DFT results

Compound & Space group & System & Theory & Remark & Result \\
\hline
B19 IrMo & - & - & vdW-DF & doubtful: the average over energy may be far from the value at the Fermi level itself, and can even change the other way & DOS near EF (about ±0.2 eV) 0.731 states/eV per atom \\
WAlCN & P3m1 & - & DFT (PBE) & - & DOS near EF (about ±0.2 eV) 0.247 states/eV per atom; mean Fermi speed 3.939 10⁵ m/s \\
VWN2 & P-6m2 & constrained to the TaVN2 lattice & r2SCAN+rVV10 & - & DOS near EF (about ±0.2 eV) 0.498 states/eV per atom; mean Fermi speed 4.359 10⁵ m/s \\
Al3Cu & Cmmm & - & DFT-LDA & - & DOS near EF (about ±0.2 eV) 0.338 states/eV per atom; mean Fermi speed 10.48 10⁵ m/s \\